| formula | case | functional | remark | ¹⁷O QCC (C_Q) [MHz] |
|---|---|---|---|---|
| amorphous In-Ga-Zn-O (In:Ga:Zn = 1:4:1) | O atom (bonded to 1 In, 1 Ga and 1 Zn; 2.89 Å from the defect) at an O vacancy (charge 0; the missing O was bonded to 2 Ga and 1 Zn; nearest metals Zn at 1.3 Å, Ga at 1.5 Å, Ga at 2.9 Å, Ga at 3.2 Å and Ga at 3.3 Å) | LAK on r²SCAN geometries | such values missed their lab check; a learned potential made the glass | 4.65 |
| gallium zinc oxide (amorphous, 5 Ga per 1 Zn) | O atom (bonded to 1 Ga and 2 Zn at 1.81 to 2.13 Å), pristine, quenched model 5 | LAK on r²SCAN geometries | such values missed their lab check; a learned potential made the glass | 4.48 |
| amorphous In-Ga oxide (In:Ga = 2:1) | O atom (bonded to 3 In and 1 Ga; 2.69 Å from the defect) at an O vacancy holding one H (charge -1; as H on metal; the missing O was bonded to 2 In and 2 Ga; nearest metals In at 1.9 Å, Ga at 2.1 Å, In at 2.2 Å, Ga at 2.3 Å and Ga at 3.4 Å) | LAK on r²SCAN geometries | such values missed their lab check; a learned potential made the glass; it may ionize in a larger cell; metals trap two of the electrons, and in HSE06 such forms are almost never as stable as charge +1; includes a lasting rearrangement of the glass | 1.43 |
| indium gallium oxide (amorphous, 1 In per 2 Ga) | O atom (bonded to 1 In and 3 Ga; to 1 In and 2 Ga without the defect; 2.75 Å from the defect) at an O vacancy holding one H (charge -1; as H on metal; the missing O was bonded to 3 In and 1 Ga; nearest metals Ga at 1.8 Å, In at 2.2 Å, In at 2.4 Å, In at 2.7 Å and Ga at 2.8 Å) | HSE06 on r²SCAN geometries | such values missed their lab check; a learned potential made the glass; metals trap two of the electrons, and in HSE06 such forms are almost never as stable as charge +1; includes a lasting rearrangement of the glass | 2.68 |
| gallium zinc oxide (amorphous, 1 Ga per 1 Zn) | O atom (bonded to 3 Ga; 2.56 Å from the defect) at interstitial H (charge -1; as H on metal; nearest metals Zn at 1.7 Å, Ga at 1.8 Å, Zn at 2.6 Å, Ga at 2.7 Å and Zn at 2.7 Å) | HSE06 on r²SCAN geometries | such values missed their lab check; a learned potential made the glass; usually not the lowest form at this charge | 5.42 |
| indium gallium oxide (amorphous, 1 In per 5 Ga) | O atom (bonded to 1 In and 3 Ga; 2.85 Å from the defect) at interstitial H (charge -1; as H on metal; nearest metals Ga at 1.7 Å, In at 1.8 Å, Ga at 2.3 Å, In at 2.8 Å and Ga at 3.6 Å) | HSE06 on r²SCAN geometries | such values missed their lab check; a learned potential made the glass; usually not the lowest form at this charge; the sign means little, as η is near 1 | 3.66 |
| gallium zinc oxide (amorphous, 2 Ga per 1 Zn) | O atom (bonded to 2 Ga and 1 Zn; 2.92 Å from the defect) at an O vacancy holding two H (charge 0; as two H on metals; the missing O was bonded to 2 Ga and 2 Zn; nearest metals Ga at 2.2 Å, Ga at 2.4 Å, Zn at 2.5 Å, Zn at 2.6 Å and Ga at 3.6 Å) | HSE06 on r²SCAN geometries | such values missed their lab check; a learned potential made the glass | 3.51 |
| amorphous In-Ga-Zn oxide (In:Ga:Zn = 3:2:1) | O atom (bonded to 1 In, 1 Ga and 1 Zn; 2.78 Å from the defect) at an O vacancy (charge +2; the missing O was bonded to 1 Ga and 3 Zn; nearest metals Zn at 2.4 Å, Zn at 2.5 Å, Zn at 2.6 Å, Ga at 2.7 Å and In at 3.1 Å) | HSE06 on r²SCAN geometries | such values missed their lab check; a learned potential made the glass | 3.32 |